Computed values

## ordered Sc₂Hf₀.₅Ti₀.₅Co₃ (I4/mmm)
SevenNet-0 (machine-learned potential) results
lowest Γ-point phonon frequency excluding acoustic modes (imaginary reported as negative): 18.99 1/cm